Within MACE-MPA-0 (machine-learned potential), rhombohedral ordered Cs0.5K0.5H in R3m, rhombohedral is found to have an atomic volume of 26.6 Å3/atom.